formula  space group  system  theory  remark  result
gas-phase Rh(CO)(PH3) fragmentation yielding Rh(CO) and PH3  -  -  ωB97M-V//ωB97X-D3(BJ)  not checked against measurements  BDE at 0 K 1.33 eV
amorphous In-Ga oxide (In:Ga = 1:1)  -  In atom (neighbours O at 2.09, 2.10, 2.19 and 2.19 Å; H at 1.79 Å; nearest metal In at 3.25 Å; 1.79 Å from the defect) at an O vacancy holding one H (charge -1; as H on metal; the missing O was bonded to 3 In; nearest metals In at 1.7 Å, In at 1.9 Å, In at 2.4 Å, Ga at 3.4 Å and In at 3.4 Å)  r2SCAN  not checked against measurements; a learned potential made the glass; metals trap two of the electrons, and in HSE06 such forms are almost never as stable as charge +1; without the cell's charged background, about 0.2 eV higher per unit of positive charge; with the core hole its sign may differ  initial-state contribution to the In 1s binding energy shift from the average over In atoms in the defect-free film -0.55 eV; In 1s binding energy shift in the initial-state approximation, relative to the same atom without the defect -0.18 eV
amorphous multicomponent oxide with In, Ga and Zn cations in a mole ratio of 2:3:1  -  O atom (bonded to 2 Ga and 1 Zn; 3.97 Å from the defect) at interstitial H (charge +1; as a hydroxyl; nearest metals Ga at 2.4 Å, Ga at 2.5 Å, Ga at 2.8 Å, Ga at 2.8 Å and In at 3.2 Å)  r2SCAN  such values missed their lab check; a learned potential made the glass  ¹⁷O quadrupole coupling constant (C_Q) 3.84 MHz; EFG asymmetry parameter η 0.47
a-InGaO (In:Ga = 1:2)  -  O atom (bonded to 1 In and 2 Ga at 1.81 to 2.28 Å), defect-free, quenched sample 1  HSE06 on r2SCAN geometries  such values missed their lab check; a learned potential made the glass  ¹⁷O quadrupole coupling constant (C_Q) 6.27 MHz
AlRu  Pm-3m, #221  iron on an aluminum site at an antiphase domain boundary lying on (110), with a shift of 1/2[1-11], after sliding sideways from the ideal structure  r2SCAN  -  magnetic moment of Fe at the site nearest the fault plane 2.96 μB; local magnetic moment on Fe in the bulk-like region away from the fault 2.78 μB
gas-phase reaction MoF6 + Si(NH2)(OSiH3)3 → Mo(NH2)F5 + SiF(OSiH3)3  -  second reactant: a molecular model of an amino group on oxide; surface modeled: silicon oxynitride  r2SCAN-D4//ωB97X-D3(BJ)  not checked against measurements  activation enthalpy at 298 K relative to the separated reactants on the singlet surface 12.3 kJ mol⁻¹
AlSb  F-43m  Ga on Al's site, neutral, 1e20 defects/cm³  PBEsol (partly with r2SCAN force constants) + T-matrix and Boltzmann transport  the same calculation in r2SCAN missed its lab check  average inverse phonon lifetime due to defects at 0.5 THz 0.012 ns⁻¹; average inverse phonon lifetime due to defects at 1 THz 0.32 ns⁻¹; average inverse phonon lifetime due to defects at 1.5 THz 8.0 ns⁻¹; average inverse phonon lifetime due to defects at 2 THz 12 ns⁻¹; average inverse phonon lifetime due to defects at 3 THz 2.7 ns⁻¹
(101) surface of α-cristobalite SiO2 with 4.9 Q³ silanols/nm²  -  gain peak (mostly the antisymmetric Si-O stretch of O bonded to two Si) in the infrared difference spectrum (after less before, reacting groups only, field normal to the surface, 20 cm-1 line width) of the step O-H* + SiMe2(NMe2)2 → O-SiMe2(NMe2)* + HNMe2, 1.6 nm² cell  r2SCAN+rVV10  such values missed their lab check in r2SCAN+rVV10; the product may have lower forms  ν̃_harm 1108 cm^-1